DFT results

Formula	Space group	System	Functional	Remark	Result
InGa3NSb3	P3m1	-	revTPSS	-	electronic density of states near the Fermi level (within about 0.2 eV) 0.240 states/eV per atom
TiIr4Al3	#139	-	PBEsol	-	density 13.54 g/cm3; average distance from each atom to its closest neighbor 2.608 Å; length of lattice vector a 4.120 Å; c-axis lattice parameter 12.96 Å; mean bond length between the Ir site and its 12 nearest neighbours 2.719 Å
Mg2ZnS2Te	Cmc21	-	LDA	-	cell volume per atom 24.1 Å^3/atom
BaCa2Al	#123	keeping the BaCa2Mg lattice	vdW-DF-cx	doubtful	electronic density of states near the Fermi level (within about 0.2 eV) 1.198 states/eV per atom